Simulation summary

c-Zr3N4, Rh-for-Zr substitution (Rh_Zr), 16.7% Rh-doped by HSE (remark: doubtful) -> calculated widest gap near the Fermi level 0.678 eV [experiment: undoped Zr3N4 (cubic Th3P4 type, I-43d): band gap = 1.6 eV (direct; spectroscopy combined with theory, soft X-ray spectroscopy)]
GaAlBAs3 (space group Pm), Si-for-As substitution (Si_As) (site 6 of 6), substituted fraction x = 1/24 by PET-OMat-S (machine-learned potential) -> substitution energy 0.49 eV